Computed values

1. PtNiAl3 (P3m1), +2% biaxial strain in the (0001) plane: GGA-PBE density of states within about 0.2 eV of the Fermi level 0.223 states/eV per atom, energy relative to the unstrained cell 10.37 meV/atom, mean in-plane stress, positive in tension 5.400 GPa
2. face-centered cubic titanium: r2SCAN meta-GGA density of states within about 0.2 eV of the Fermi level 1.507 states/eV per atom, mean Fermi velocity 3.659 10⁵ m/s
3. NiCoB2 (P4/mmm): AM05 density of states within about 0.2 eV of the Fermi level 0.496 states/eV per atom, mean Fermi velocity 3.368 10⁵ m/s
4. Ru5Ni (P-6m2): r2SCAN meta-GGA density of states within about 0.2 eV of the Fermi level 0.902 states/eV per atom
5. TaHfSi2 (Pmmn), on the lattice of ZrHfSi2: GGA-PBE density of states within about 0.2 eV of the Fermi level 0.466 states/eV per atom
6. Ir2ThSi2 (P4/nmm), -1.5% biaxial strain in the (001) plane: LAK (remark: doubtful) density of states within about 0.2 eV of the Fermi level 0.465 states/eV per atom
7. ReSTe (P-6m2), at 4 GPa: DFT-LDA density of states within about 0.2 eV of the Fermi level 0.845 states/eV per atom, largest spin moment on one atom 0.000 μB
8. AuCuSn8 (C222): SCAN (remark: doubtful) density of states within about 0.2 eV of the Fermi level 0.422 states/eV per atom
9. Cu2La (P6/mmm): GGA-PBEsol density of states within about 0.2 eV of the Fermi level 0.617 states/eV per atom, mean Fermi velocity 5.356 10⁵ m/s
10. CuAl (P-6m2), -2% uniaxial strain along [1-100]: DFT-LDA density of states within about 0.2 eV of the Fermi level 0.220 states/eV per atom, mean Fermi velocity 8.151 10⁵ m/s, energy relative to the unstrained cell 2.509 meV/atom, uniaxial stress, positive in tension -3.303 GPa
11. indium sesquitelluride (R-3m): LDA (VWN) density of states within about 0.2 eV of the Fermi level 0.307 states/eV per atom
12. MoTi4C2N3 (R3m): DFT-LDA density of states within about 0.2 eV of the Fermi level 0.412 states/eV per atom
13. MnFePtNi (Pmmm): GGA-PBEsol density of states within about 0.2 eV of the Fermi level 1.127 states/eV per atom, spin polarisation near the Fermi level -34.21 %, largest spin moment on one atom 3.180 μB
14. NbSi2C2Sn (P3m1): GGA-PBE density of states within about 0.2 eV of the Fermi level 0.688 states/eV per atom
15. lanthanum monoarsenide (Fm-3m), on the lattice of LaP: DFT-LDA (remark: doubtful) density of states within about 0.2 eV of the Fermi level 0.132 states/eV per atom
16. Ni3PtSi4 (Pm): RPBE density of states within about 0.2 eV of the Fermi level 0.285 states/eV per atom
17. Al2Zn3Pt3 (R3m): PW91 density of states within about 0.2 eV of the Fermi level 0.289 states/eV per atom
18. NbBaO3 (Pm-3m), at 20 GPa: GGA-PBEsol density of states within about 0.2 eV of the Fermi level 0.211 states/eV per atom
19. ZnCoO2 (R-3m), started as C2/m: GGA-PBEsol density of states within about 0.2 eV of the Fermi level 0.625 states/eV per atom, mean Fermi velocity 1.485 10⁵ m/s, largest spin moment on one atom 2.523 μB, energy relative to the P3m1 structure 66.57 meV/atom
20. NiPt2CoGe4 (Pm), +1.6% uniaxial strain along [100], other dimensions held: GGA-PBEsol density of states within about 0.2 eV of the Fermi level 0.361 states/eV per atom, energy relative to the unstrained cell 2.792 meV/atom, uniaxial stress, positive in tension 3.883 GPa
21. FePb2I6 (Fm-3m): DFT-LDA (remark: doubtful) density of states within about 0.2 eV of the Fermi level 0.361 states/eV per atom
22. CuLi4AsF3 (P6/mmm), +0.75% uniaxial strain along [0001]: DFT-LDA density of states within about 0.2 eV of the Fermi level 0.444 states/eV per atom
23. Ga2Y (P6/mmm): WC density of states within about 0.2 eV of the Fermi level 0.415 states/eV per atom, mean Fermi velocity 6.357 10⁵ m/s
24. beryllium (P63/mmc), -0.8% biaxial strain in the (0001) plane: GGA-PBE density of states within about 0.2 eV of the Fermi level 0.052 states/eV per atom, energy relative to the unstrained cell 1.239 meV/atom, mean in-plane stress, positive in tension -3.248 GPa
25. VMoTa3C5 (R3m): LAK density of states within about 0.2 eV of the Fermi level 0.423 states/eV per atom
26. Ge2PbC3 (P3m1), -0.75% uniaxial strain along [0001]: DFT-LDA density of states within about 0.2 eV of the Fermi level 0.056 states/eV per atom, energy relative to the unstrained cell 0.759 meV/atom, uniaxial stress, positive in tension -2.598 GPa
27. hafnium(IV) telluride, 2D form: GGA-PBE density of states within about 0.2 eV of the Fermi level 0.225 states/eV per atom
28. NbMoS4 (P-6m2), +1% uniaxial strain along [1-100]: GGA-PBEsol density of states within about 0.2 eV of the Fermi level 0.430 states/eV per atom
29. anatase-type iridium(IV) oxide: r2SCAN+D3(BJ) density of states within about 0.2 eV of the Fermi level 0.573 states/eV per atom, energy relative to the rutile structure 332.0 meV/atom
30. FeCoN2 (P-4m2), +1.6% biaxial strain in the (001) plane: GGA-PBE density of states within about 0.2 eV of the Fermi level 0.654 states/eV per atom, mean Fermi velocity 3.302 10⁵ m/s, energy relative to the unstrained cell 4.314 meV/atom, mean in-plane stress, positive in tension 4.155 GPa
31. carborundum (R3m), at 3 GPa: r2SCAN meta-GGA density of states within about 0.2 eV of the Fermi level 0.135 states/eV per atom
32. Fe2CeCaO6 (R32), at 8 GPa: GGA-PBEsol (remark: doubtful) density of states within about 0.2 eV of the Fermi level 0.809 states/eV per atom, spin polarisation near the Fermi level -63.17 %